DFT-HSE06 gives the GeIrMg(1 0 0) surface (P4/nmm) (12.2 Å thin film) a calculated band gap of 0.00 eV.